Calculated properties

Compound; Space group; Case; Functional; Result
Ca2GeSe8SnSr4; C2/m; +1.2% shear strain between [001] and [010]; r²SCAN; "energy relative to the unstrained cell 0.622 meV/atom; shear stress 0.587 GPa"
Ta5V2; R-3m; -; PET-OMat-S (machine-learned potential); "shear modulus (Hill average) 31.28 GPa; Young's modulus (Hill average) 88.71 GPa; elastic constant C11 222.4 GPa; elastic constant C12 156.8 GPa; elastic constant C13 161.7 GPa; elastic constant C33 213.1 GPa"